DFT results

wurtzite Al0.67Sc0.33N doped with 4.17% Gd on the cation sites, 0 GPa, Al30Sc16Gd2N48 quasirandom supercell, single configuration | HSE06 (remark: not checked against measurements) | lattice constant a 3.297 Å | lattice constant c 5.013 Å
amorphous In-Zn-O with In:Zn = 1:1, Zn atom (bonded to 4 O; 3.93 Å from the defect) at an O vacancy (charge 0; the missing O was bonded to 3 In; nearest metals In at 1.8 Å, In at 1.9 Å, In at 2.7 Å, Zn at 3.0 Å and Zn at 3.3 Å) | HSE06 on r2SCAN geometries (remark: such values missed their lab check; a learned potential made the glass) | quadrupole coupling C_Q of ⁶⁷Zn -9.7 MHz